Formula; Symmetry; Case; Functional; Remark; Result
FeSc2BaO6; R-3; -; rSCAN; -; maximum spin magnetic moment on a single atom 1.862 Bohr magnetons
ScNiO3; Pnma; spins ferromagnetic; r2SCAN meta-GGA; -; maximum spin magnetic moment on a single atom 0.920 Bohr magnetons
MnGeF4; R-3m; -; PBEsol+SOC; -; "maximum spin magnetic moment on a single atom 4.583 Bohr magnetons; max. abs. orbital moment on a single atom 0.000 Bohr magnetons"
Lu4Sc2RhO12; P1; -; r2SCAN meta-GGA; -; maximum spin magnetic moment on a single atom 1.352 Bohr magnetons
AlTi2ScO6; R3; -; HSE06 hybrid DFT; -; maximum spin magnetic moment on a single atom 0.868 Bohr magnetons
GdKTe2; R-3m; under uniaxial strain of +1% in the [1-100] direction; GGA-PBEsol; -; "maximum spin magnetic moment on a single atom 6.954 Bohr magnetons; strain energy 0.449 meV/atom; longitudinal stress in uniaxial tension (+) or compression (−) 0.414 GPa"
Pb2YFe3O8; P4/mmm; -; HSE06 hybrid DFT; -; maximum spin magnetic moment on a single atom 4.273 Bohr magnetons
CeLi3Sb2; P-3m1; -; HSE06 hybrid DFT; -; maximum spin magnetic moment on a single atom 0.988 Bohr magnetons
VSeS; Pm; constrained to the TaSeS lattice; HSE06+D3(BJ); -; maximum spin magnetic moment on a single atom 1.330 Bohr magnetons
MnBa2Se4; Fmmm; under uniaxial strain of -1% in the [100] direction; HSE06 hybrid DFT; not the ground state; maximum spin magnetic moment on a single atom 3.833 Bohr magnetons
Al5NiPt2Co2; Amm2; under uniaxial strain of +2.4% in the [010] direction; vdW-DF-cx; doubtful; maximum spin magnetic moment on a single atom 0.159 Bohr magnetons
Ni7LaO12; Im-3; -; HSE06 hybrid DFT; -; maximum spin magnetic moment on a single atom 1.142 Bohr magnetons